DFT results

We ran PBEsol+SOC on intermetallic MoRh3Co2 (space group No. 187) and found that its net magnetic moment μ is 0.70 μB/atom. When Mn2Co3Si (space group Cmmm) (-1.5% biaxial strain in the (001) plane) is calculated with PBEsol, the net magnetic moment μ is 1.50 μB/atom. When MgCu2Cl6 (magnesium copper chloride) (space group No. 12) is calculated with r2SCAN, the net magnetic moment μ is 0.22 μB/atom. When intermetallic CoNi3Cu4 (space group No. 35) is calculated with HSE06 (remark: doubtful: the cell isn't fully relaxed), the net magnetic moment μ is 0.65 μB/atom.